chlorinated m-HfO2(-111) with Cl coverages of 2.3 nm⁻² terminal and 6.9 nm⁻² bridging, etch step *HfCl2 + *O + HF(g) + HF(g) → *HfCl2-F + *O-H + HF(g) (HF splitting its H-F bond over HfCl2 and O, with a second HF as the proton's relay), at a site where one Hf atom starts bonded to O at 1.98, O at 2.03, O at 2.06, O at 2.17, O at 2.31, Cl at 2.42, Cl at 2.73 Å, 1.31 nm² cell | HSE06-D3(BJ)//r²SCAN+rVV10 (remark: not checked against measurements; a better way to the gas may need less; includes the strain of a crowded layer) | desorption energy of the volatile product: 0.59 eV
bixbyite In2O3, N substitutional on O (N(O)), charge -1, atom: In with 1 N at 2.14 Å and 5 O at 2.16 to 2.30 Å, 2.1 Å from the defect | r²SCAN ΔSCF (remark: such values missed their lab check, which had only other elements) | In 3d XPS chemical shift vs. the equivalent site in the defect-free crystal: -0.72 eV | In 3d core-level binding energy shift relative to the average over In sites in the perfect crystal: -0.70 eV | initial-state component of the indium 3d XPS chemical shift, referenced to the same crystallographic site in the defect-free host: -0.60 eV | core-hole screening component of the indium 3d XPS chemical shift vs. the same crystallographic site in the defect-free crystal: -0.12 eV
the reaction Sc(cyclo[C(CH2)CHCHCHCH])(MeCp)* → Sc(MeCp)* + cyclo[C(CH2)CHCHCHCH]* on Al/Sc-terminated Al3Sc(111) | harmonic transition-state theory on RPBE//rev-vdW-DF2 (remark: DFT didn't follow the whole path) | log10 of the forward rate coefficient in s⁻¹ at 200 °C: 5.6 | log10 of the forward rate coefficient in s⁻¹ at 300 °C: 6.8 | log10 of the forward rate coefficient in s⁻¹ at 400 °C: 7.7 | log10 of the site-normalized backward rate constant in s⁻¹ at unit coverages, 300 °C: 5.2
amorphous oxide with a metal composition of In:Ga:Zn = 2:1:1, In atom (bonded to 5 O; to 6 O without the defect; 3.52 Å from the defect) at an O vacancy holding one H (charge +1; as H on metal; the missing O was bonded to 1 In and 2 Ga; nearest metals In at 1.9 Å, Ga at 2.4 Å, Ga at 2.7 Å, Zn at 3.2 Å and Zn at 3.3 Å) | HSE06 on r²SCAN geometries (remark: such values missed their lab check, which had only other elements; a learned potential made the glass) | ¹¹⁵In quadrupolar coupling constant C_Q: -213 MHz
amorphous SiO2 with 4.1 OH per nm², C atom (in a molecule with no bond to the surface; bonded to 3 H and O) of intact adsorbed MeOH, coverage 0.69 per nm² | PBEsol ΔSCF on r²SCAN+rVV10 geometries (remark: its lab check passed, but had no case like this; one small patch, and a learned potential made the glass; the surface is metastable, as it has a lower form) | binding energy Eb of the carbon 1s level with respect to the vacuum level of the surface without adsorbates (calibrated to one measured line): 292.10 eV
second transition state in the aqueous oxidation of the Si-Ge bond of SiH(GeH3)2-GeH3 (a cluster model of SiGe) by HO2⁻, 3 further explicit waters, etchant at 1 mol/L, multistep oxidation; at this point: Ge-O forms, Si-Ge breaks and O-O breaks | ωB97M-V/SMD//B3LYP-D4 | Wiberg bond index (WBI) for the Si-Ge bond to the departing group: 0.66 | central Si atomic charge (IAO): 0.55 e | IAO charge q(Ge) of the leaving atom: 0.19 e
WCl5 on unpassivated CoSi2(111), Si-Co-Si trilayer-terminated, 0.91 intact molecules per nm² | vdW-DF2 (remark: at best metastable, as a reacted form is lower in r2SCAN+rVV10) | shortest W(adsorbate)-Co(surface) bond length: 2.49 angstrom
one H2O molecule on free-standing monolayer 1H-WS2 with two S vacancies, one in each face and as close as they can be, at the physisorption minimum | r²SCAN+rVV10 (remark: the molecule can also react with the sheet) | largest shift in position of a sheet atom: 0.01 angstrom | magnetic moment from the integrated net spin density: 0.00 μ_B
wurtzite AlN with 8.33% La on the cation sublattice, the La atoms filling neighboring basal planes in turn, fully relaxed Al44La4N48 supercell, single-domain | LDA (remark: not checked against measurements) | elastic stiffness constant C11: 329 GPa | elastic stiffness constant C12: 133 GPa | elastic stiffness constant C13: 113 GPa | elastic stiffness constant C33: 313 GPa | elastic stiffness constant C44: 80 GPa
amorphous oxide with a metal composition of In:Ga:Zn = 3:1:1, O atom (bonded to 1 In and 2 Ga at 1.83 to 2.07 Å), sample 3, generated by quenching, no defect introduced | HSE06 on r²SCAN geometries (remark: such values missed their lab check; a learned potential made the glass) | ¹⁷O quadrupole coupling constant (C_Q): 4.91 MHz
perovskite polymorph of LaAlO3, (001) thin film, -1% in-plane biaxial strain, I4/mcm, pseudocubic setting with a ≤ b, single domain, clamped cell, 0 K | r²SCAN+rVV10 with its own Born charges and ε∞ (remark: not checked against measurements) | static relative permittivity along the a axis: 23.3 | static εr along b: 23.3 | zero-frequency relative permittivity for E ∥ c: 26.6
alpha-Al2O3 in R-3c, C on Al's site next to a vacancy of Al, charge -3, C3 symmetry, local vibrational mode: the 2nd highest of 2 | r²SCAN (remark: its lab check passed, but had no case like this) | harmonic vibrational frequency: 961 cm-1 | harmonic LVM frequency (defect carbon as ¹³C instead of ¹²C): 955 cm-1
NH3 over fluorinated rutile TiO2(110) bearing F at 5.2 nm⁻² in terminal and 5.2 nm⁻² in bridging sites, 0.87 intact molecules per nm² | r²SCAN+rVV10 (remark: the surface is metastable, as it has a lower form) | E_def,surf: 1.00 eV | deformation energy of the adsorbate: 0.01 eV | adsorbate-surface interaction energy E_int at the adsorbed geometry: -1.89 eV | dispersion component of the adsorption energy from the nonlocal correlation functional: -0.17 eV | change in zero-point energy upon adsorption: 0.16 eV | maximum harmonic frequency of the adsorbate: 3564 cm-1
otherwise H-covered Si(001)-2×1, with one Sn atom in the nearest like top site that isn't bonded to the site, reaction Si2H6(g) → SiH3* + SiH3* (dissociative adsorption) at the two atoms of one dimer (bare Si and bare Si), 2.36 nm² cell | transition-state theory on HSE06-D3(BJ)//r²SCAN+rVV10 (remark: r2SCAN+rVV10 missed its lab check on barriers) | log10 of the reaction rate per free site in s⁻¹ from the gas at 1 Torr and 400 °C: 2.4 | log10 of the reaction rate per free site in s⁻¹ from the gas at 1 Torr and 600 °C: 2.4 | log10 of the reaction rate per free site in s⁻¹ from the gas at 1 Torr and 800 °C: 2.4 | log10 of the reaction rate per free site in s⁻¹ from the gas at 1 Torr and 1000 °C: 2.5 | log10(k/s⁻¹) from the adsorbed state at 400 °C: 8.7 | log10(k/s⁻¹) from the adsorbed state at 600 °C: 9.7
surface decomposition of WOI* to WO* + I* on the Si termination of tetragonal-phase WSi2(112) | rev-vdW-DF2 (remark: this method puts whole depositions too far uphill) | reaction energy E_rxn, non-interacting separate adsorbates: 0.16 eV
bare W(110) slab, tetrakis(tert-butoxo)hafnium adsorbed on a full inhibitor layer of 3-hexyne (bound by hexyne → C6H9* + ½ H2; 3.4 per nm²), in-plane cell area 1.48 nm² | optB88-vdW//r²SCAN+rVV10 (remark: not checked against measurements) | adsorption energy for molecular (undissociated) adsorption, negative if favourable: -1.13 eV
zinc-blende AlP, B substitutional on P (B(P)), q = -2, no scattering by free electrons or holes | PBEsol (partly with r²SCAN force constants) + T-matrix and Boltzmann transport (remark: the same calculation in r2SCAN missed its lab check on dopants that give free carriers; the defect's scattering is probably a little low) | critical defect density nc for a 10% loss of lattice thermal conductivity (LTC) at room temperature: 4.2e+19 per cm³ | critical defect density nc for a 50% loss of lattice thermal conductivity (LTC) at room temperature: 7.1e+20 per cm³
vacancy-compensated Al-doped Pca2₁ ZrO2, Al on 6.25% of cation sites and vacancies on 1.56% of O sites, (001) film, +2% biaxial strain, one Zr30Al2O63 SQS, lowest-barrier unconstrained switching path found, 32 f.u. | GGA-PBEsol (remark: not checked against measurements; the polar phase is strongly distorted) | barrier height for polarization switching: 48.2 meV per formula unit
post-reactive complex in the gas-phase abstraction reaction of WF6 with SiH3 to give WF5 and SiH3F, doublet state | r²SCAN-D4//ωB97X-D3(BJ) (remark: not checked against measurements; strong spin-orbit coupling is left out) | ΔH_298 with respect to the isolated reactants: -131.1 kJ mol⁻¹
anatase TiO2 with 1 Ba for Ti and 1 O vacancy in 8 formula units, lowest arrangement found, stress-free, space group Cm, the ideal anatase cell's axes a ≤ b, single domain at 0 K and fixed strain | r²SCAN+rVV10 with PBEsol's Born charges and ε∞ (remark: this method missed its lab check; the anatase cell is probably only metastable; the anatase cell is partly reconstructed; a very soft mode makes the permittivity uncertain along one axis; functionals disagree over twofold along one direction; functionals give different space groups; the cell is polar, so this may be a frozen ferroelectric's response) | ⟨εs⟩: 93.1 | static relative permittivity along the a axis: 225 | static εr along b: 32.4 | zero-frequency relative permittivity for E ∥ c: 21.6
Al2Y in Fd-3m, Y vacancy | RPBE + dilute-defect thermodynamics (remark: the same calculation in r2SCAN missed its lab check on diffusion in compounds) | apparent activation energy of defect formation at 300 °C in the perfectly stoichiometric compound: 1.59 eV | apparent defect formation energy at 300 °C, 0.2 at.% excess Al: 0.52 eV | apparent defect formation energy at 300 °C, 0.2 at.% excess Y: 2.75 eV
vapor-phase conversion of RhCl(PF3) and N2O to RhOCl(PF3) and N2 via oxygen transfer | r²SCAN-D4//ωB97X-D3(BJ) (remark: the same calculation in ωB97M-V missed its lab check on activation energies) | 298 K activation enthalpy for the triplet channel measured from the separated-reactant asymptote: 34.0 kJ mol⁻¹
Si0.5Ge0.5(100)-(2×1), with one H on each dimer atom, etch step (*Ge)(*GeH)(*Si)Si(OH) + H2O(g) → (*Ge)(*Si)Si(OH)2 + *GeH2 (H2O breaking the Si-Ge dimer bond), at the Si that starts bonded to O at 1.66, Si at 2.36, Ge at 2.40 and Ge at 2.46 Å, whose 2.46 Å bond breaks, 1.22 nm² cell | r²SCAN+rVV10 (remark: one random arrangement of the alloy) | dipole change Δμ per cell along the outward surface normal (TS minus starting surface): 0.29 e Å | TS Hirshfeld charge (reacting Si atom): 0.24 e | TS Hirshfeld charge (reacting Ge atom): -0.04 e | TS Hirshfeld charge (reacting O atom): -0.14 e | TS Hirshfeld charge (reacting H atom): 0.14 e | dipole change Δμ per cell along the outward surface normal (adsorbed-product state minus starting surface): 0.07 e Å
gas-phase dissociative ionization e⁻ + Mo(NtBu)Me → MoMe + NtBu⁺ (rearranged) + 2 e⁻ | B2GP-PLYP-D3(BJ)//ωB97X-D3(BJ) (remark: not checked against measurements) | thermochemical threshold Eth(0 K): 10.46 eV
single Li atom on unsupported monolayer hexagonal BN with one B vacancy at 2% equibiaxial tensile strain | rev-vdW-DF2 on r²SCAN+rVV10 geometries (remark: the same calculation in r2SCAN+rVV10 missed its lab check) | binding energy at the global-minimum site with respect to the free atom, positive if bound: 5.21 eV | saddle-point energy for passing through, measured from the free-atom limit: -3.88 eV | energy of the most strongly bound site measured from the adatom state on the pristine sheet: -5.04 eV | ΔETS for passing through the sheet (ref. adatom on pristine sheet): -3.71 eV
elementary step CHCHCHCHC(ads) → CHCHCHCH(ads) + C(ads) on tetragonal MoSi2(112) with Si termination | harmonic transition-state theory on rev-vdW-DF2 (remark: this method missed its lab check on barriers; the surface itself rearranges; the barrier may be too low, as DFT didn't follow the whole path; the saddle is mainly another motion than the bond's breaking) | log10 of the forward rate coefficient in s⁻¹ at 200 °C: -11.2 | log10 of the forward rate coefficient in s⁻¹ at 300 °C: -6.8 | log10 of the forward rate coefficient in s⁻¹ at 400 °C: -3.6 | log10 of the site-normalized backward rate constant in s⁻¹ at unit coverages, 300 °C: 3.5
bare TiN(100), reaction RuCp2 → C10H9Ru* + H* (by C-H scission, with the H going to the surface's N; RuCp2 = bis(cyclopentadienyl)ruthenium) at a full inhibitor layer of trimethoxy(propyl)silane (bound by Si(nPr)(OMe)3 → SiC5H13O2* + CH3O*; 1.7 per nm²), less one molecule per cell,, 1.78 nm² cell, gas at 10 Pa | transition-state theory on rev-vdW-DF2//r²SCAN+rVV10 (remark: not checked against measurements; with estimated vibrations) | base-10 logarithm of the unimolecular rate constant from the adsorbed state in s⁻¹ at 250 °C: 4.1
cubic Co in Fm-3m, free-standing 1.2 nm thick (111) film, 6 ML, T = 300 K, I ∥ [10-1] | RPBE on rescaled PBEsol geometries (remark: not checked against measurements) | conductance per unit width in the ballistic limit: 17.8 G₀/nm | Sharvin conductance per unit area: 1.12 ×10¹⁵ S/m² | bulk-normalized ballistic conductance per area: 0.704 | bulk-normalized conductivity (CRTA, same τ as bulk): 0.826 | majority-spin fraction of the ballistic conductance: 46 %
free-standing 1H-MoS2 monolayer with one top-face S monovacancy and a single Ne atom on the sheet | RPBE-D3(0) on r²SCAN+rVV10 geometries (remark: r2SCAN+rVV10 missed its lab check on the few such cases measured; partly strain, at r2SCAN+rVV10's lattice constant) | relative energy of the membrane-crossing TS (free gas + sheet = 0): 8.64 eV | barrier to pass through the sheet from its physisorption well on the upper side: 8.69 eV
BBB* on Al/Ni-terminated NiAl(110) | r²SCAN+rVV10//rev-vdW-DF2 (remark: the same calculation in rev-vdW-DF2 missed its lab check) | formation energy with BH3(g) and H2(g) as reference states: -1.28 eV
AbA BcB AbA BcB polytype of 4-layer MoSe2, stacking notation starts at the bottom, capitals mark anions | LDA (remark: not checked against measurements) | separation of the closest atomic planes of layers 1 and 2 (numbered bottom to top): 3.040 angstrom | separation of the closest atomic planes of layers 2 and 3 (numbered bottom to top): 3.047 angstrom | separation of the closest atomic planes of layers 3 and 4 (numbered bottom to top): 3.042 angstrom
P21/c monoclinic phase of HfO2 with Zr dopants occupying 50% of cation sites, 0 GPa, Hf16Zr16O64 quasirandom supercell, single configuration | LDA | shortest lattice parameter of the pseudocubic cell: 5.067 angstrom | intermediate pseudocubic lattice parameter: 5.161 angstrom | pseudocubic long-axis length: 5.228 angstrom